compound & symmetry & system & method & result & lab value \\
\hline
HfMn3Co8Si4 & Pm-3m, #221 & - & DFT-r2SCAN & shear modulus of elasticity 115 GPa; Young modulus 294 GPa & - \\
MoMnCo2 & Cmcm, #63 & no spin & DFT-r2SCAN & formation energy per atom 0.32 eV atom⁻¹ & - \\
FeO(OH) & Pmc21 & - & r2SCAN+U+rVV10 & formation energy per atom -1.36 eV atom⁻¹ & Fe2O3(H2O) (phase not stated): formation enthalpy = -267.2 kcal/mol (298 K) \\
Sc2(CN2)3 & R-3c & (01-12) surface & DFT-r2SCAN & surface formation energy 0.55 J m⁻² & - \\
MgAl2SiN4 & Pc, #7 & - & DFT-HSE06 & average volume per atom 10.5 A^3/atom & - \\
NiSc2SbO6 & I2_12_12_1, #24 & - & r2SCAN+U+rVV10 & calculated direct gap Eg^dir 1.80 eV & - \\
In2Tc2O7 & Fd-3m, #227 & - & DFT-r2SCAN & bulk modulus B0 201 GPa & - \\
SrPdF6 & R-3, #148 & - & DFT-r2SCAN & average volume per atom 12.7 A^3/atom & - \\